Computed values

We ran rev-vdW-DF2 on the band of the Al-N stretch of N bonded to Al and two C (mixed with the motion of the slab's own bonds; one mode per cell) at the reacting site after the step SiMe3(NMe2) → SiMe3* + NMe2* on bare α-Al$_2$O$_3$(0001) slab (1.4 nm² cell) (remark: the product may have lower forms) and found that its mean length of the stretching bonds is 1.829 Å. We ran DFT-r2SCAN on HfO$_2$ in the tetragonal P42/nmc structure with Sc replacing 12.5% of the cations, charge-balanced by vacancies on 3.12% of the O sites (clamped to the polar phase's (001) plane at -2% biaxial strain, in its own lowest orientation, one quasi-random Hf28Sc4O62 cell) (remark: not checked against measurements; the tetragonal cell is distorted, and is tetragonal only on average) and found that its mean optical permittivity is 4.67. We ran r2SCAN-D4//ωB97X-D3(BJ) on the gas-phase dipolar dissociation e⁻ + GaBr$_3$(C$_2$H$_4$) → GaBr$_3$⁻ + C$_2$H$_4$⁺ + e⁻ (remark: not checked against measurements) and found that its thermochemical threshold energy at 0 K is 8.45 eV. We ran rev-vdW-DF2//r2SCAN+rVV10 on the reaction O-H* + Ru(tmm)(CO)3 → O-Ru(CO)3(tmm·H)* (Ru(tmm)(CO)3 = tricarbonyl(trimethylenemethane)ruthenium) at a full inhibitor layer of 1,3-dimethylimidazol-2-ylidene (bound by IMe + H* → C5H9N2*; 0.7 per nm²) on methylated amorphous SiO2 (a model of SiOCH), with 2.8 Si-CH3 and 1.4 OH per nm² (1.45 nm² cell) (remark: not checked against measurements; from a constrained structure, not a true saddle; one patch of a glass that a learned potential made; the slab may have a lower form; the true top may be higher) and found that its transition-state energy (relative to the separated reactants) is 0.52 eV, its activation barrier (from the adsorbed state) is 0.99 eV and its shift of the transition-state energy by the inhibitor (inhibited less uninhibited surface, each at its best site) is 0.05 eV. When near-interface Al_Zn in an a-HfO$_2$/a-InGaZn$_4$O$_7$ stack (0.1 Å into the amorphous InGaZn4O7 from interface 1) is calculated with DFT-r2SCAN (remark: one site in one model; shallow levels aren't counted), the stable charge across the gap of amorphous InGaZn4O7 is 1 e. We ran optB86b-vdW on r2SCAN geometries on vacancy-assisted Ru migration in cubic Rh (rhodium) (Fm$\bar{3}$m) (on Rh's site, paired with a vacancy of Rh) (remark: not checked against measurements) and found that its migration barrier (in all three dimensions) is 2.20 eV, its top of the highest hop in which the guest moves (above the lowest guest-vacancy pair) is 2.20 eV and its solute-vacancy binding energy (positive if they attract) is 0.00 eV. We ran RPBE on the bcc Mo Σ11 (332)[1$\bar{1}$0] symmetric tilt grain boundary containing C (one solute atom per 0.93 nm²) (remark: only its sign in r2SCAN was checked against measurements) and found that its Rice-Wang change in the work of separation per solute atom (negative if embrittling) (solute left where the cleavage finds it) is 0.74 eV. When the NbBr + Br⁺ + 2e⁻ channel in the electron ionization of gas-phase NbBr$_2$ is calculated with PBE0-D3(BJ)//ωB97X-D3(BJ) (remark: not checked against measurements), the thermochemical threshold energy at 0 K is 16.04 eV. When a Zn atom (neighbours O at 1.95, 1.96, 1.98 and 2.09 Å; nearest metal Zn at 2.89 Å; 2.54 Å from the defect) at interstitial H (charge +1; as a hydroxyl; nearest metals Zn at 2.5 Å, In at 2.6 Å, Zn at 2.6 Å, Ga at 2.7 Å and Zn at 2.9 Å) in low-density a-InGaZnO$_4$ model with ρ = 5.53 g·cm⁻³ is calculated with LAK on r2SCAN geometries (remark: such values missed their lab check; a learned potential made the glass; the structure isn't a minimum in HSE06; includes a lasting rearrangement of the glass), the quadrupole coupling C_Q of ⁶⁷Zn is 26.8 MHz and the field-gradient asymmetry η is 0.76. When trigonal PtTe$_2$ (platinum ditelluride) (P$\bar{3}$m1) (r2SCAN structure) is calculated with DFT-PBEsol (remark: without dispersion, so weakly bound layers or chains may lie too far apart), the mean Fermi velocity is 6.35 ×10⁵ m/s. When the gas-phase reaction NH3 + Si(OCH3)(OSiH3)3 → CH3OH + Si(NH2)(OSiH3)3 (second reactant: a molecular model of a methoxy group; surface modeled: silica) is calculated with ωB97M-V//ωB97X-D3(BJ), the Eckart tunneling factor at the highest transition state (100 °C) is 1, the Eckart tunneling factor at the highest transition state (200 °C) is 1, the Eckart tunneling factor at the highest transition state (300 °C) is 1 and the Eckart tunneling factor at the highest transition state (400 °C) is 1. When gaseous W(OMe)4⁺ (doublet, cation of: tetramethoxotungsten) is calculated with ωB97X-D3(BJ), the zero-point energy is 4.592 eV. We ran binary-encounter-Bethe (BEB) theory on Hartree-Fock orbitals with an ωB97M-V threshold on gaseous Ca(O2CH)2 (name: bis(formato)calcium) (remark: not checked against measurements) and found that its total electron-impact ionization cross section at 100 eV is 11.2 Å², its total electron-impact ionization cross section at 200 eV is 9.54 Å², its total electron-impact ionization cross section at 500 eV is 5.94 Å² and its total electron-impact ionization cross section at 1000 eV is 3.69 Å². When a missing Si atom (VSi) in zinc-blende SiGe (F$\bar{4}$3m) (an ordered alloy, net spin 2 μB at charge 0 and 3 μB at charge -1, in a metastable form at charge 0) is calculated with DD-r2SCAN (remark: the spin is unsure; from an extrapolated curve; such barriers missed their lab check, and real ones can be far lower), the classical capture barrier from the configuration-coordinate curves (electron capture at charge 0) is 0.85 eV. We ran RPBE at r2SCAN's lattice on B on Ga's site next to Mg on Ga's site in wurtzite GaN (P63mc) (charge -1, C1 symmetry, local vibrational mode: the 3rd highest of 8) (remark: may lie within the host's longitudinal optical band) and found that its harmonic wavenumber is 743 cm-1. We ran ωB97M-V//ωB97X-D3(BJ) on the gas-phase reaction Si(CH3)3(OCH3) + HOSiH2OSiH2OH → Si(CH3)3(OSiH2OSiH2OH) + CH3OH (path: proton relay through the neighboring OH; second reactant: a molecular model of a pair of neighbouring silanols; surface modeled: silica) and found that its Eckart tunneling factor at the highest transition state (100 °C) is 1, its Eckart tunneling factor at the highest transition state (200 °C) is 1, its Eckart tunneling factor at the highest transition state (300 °C) is 1 and its Eckart tunneling factor at the highest transition state (400 °C) is 1. When the reaction AlBrCl3* → AlBrCl2* + Cl* on Al-terminated Al3Ta(110) is calculated with RPBE//rev-vdW-DF2, the activation barrier from the adsorbed reactant is 0.01 eV. We ran DFT-r2SCAN on atomic Al adsorbed on an L1_2 Al$_3$Zr(111) slab ending in a mixed Al–Zr layer (ideal cut) (remark: not checked against measurements; uses lower magnetic states in which it wasn't relaxed) and found that its effective formation energy (against the bulk, stoichiometric crystal at 300 °C) is 0.86 eV. When the gas-phase dissociative ionization e⁻ + MoCp(NH2) → MoCp + NH2⁺ + 2 e⁻ is calculated with r2SCAN-D4//ωB97X-D3(BJ) (remark: not checked against measurements), the thermochemical threshold energy at 0 K is 15.17 eV. When Sn substituting for Si (SnSi) in beta-silicon nitride (charge -2, Sn relaxed off the site, like an interstitial beside a vacancy, no free-carrier scattering, averaged over directions) is calculated with r2SCAN + T-matrix and Boltzmann transport (remark: this method missed its lab check on dopants that give free carriers; the defect's scattering is probably a little low; rough, as it's largely extrapolated to long waves; this method makes the pure crystal's conductivity far too high), the lattice thermal conductivity at 300 K (1e21 defects/cm³) is 20.8 W/(m K). When the isolated neutral Rb–Ta diatomic system (lowest electronic state found, head-on collision, by centre-of-mass energy) is calculated with scalar-relativistic ωB97M-V (remark: not checked against measurements; lacks spin-orbit coupling, which matters here), the distance of closest approach (at 1 eV) is 2.383 Å, the distance of closest approach (at 3 eV) is 2.103 Å, the distance of closest approach (at 10 eV) is 1.782 Å, the distance of closest approach (at 30 eV) is 1.498 Å and the distance of closest approach (at 100 eV) is 1.193 Å. When rhombohedral ScBr$_3$ (scandium bromide) (R$\bar{3}$) is calculated with rev-vdW-DF2 (remark: not checked against measurements; has imaginary modes), the formation energy (from solid Sc and Br₂ gas) is -2.00 eV/atom. When the gas-phase reaction PH2(tBu) → PH3 + Me2C=CH2 is calculated with ωB97M(2)//PBE0-D3(BJ) (remark: not checked against measurements), the reaction enthalpy at 298 K is 86.9 kJ/mol. When the reaction HfCl4 → HfCl3* + Cl* at a full inhibitor layer of ethanol (bound by EtOH → C2H5O* + ½ H2; 4.7 per nm²), less one molecule per cell, on bare Cu(111) (1.48 nm² cell) is calculated with rev-vdW-DF2//r2SCAN+rVV10 (remark: not checked against measurements; includes a rearrangement of the surface; the inhibitors move aside, over an unknown barrier), the activation barrier (from the adsorbed state) is 0.40 eV.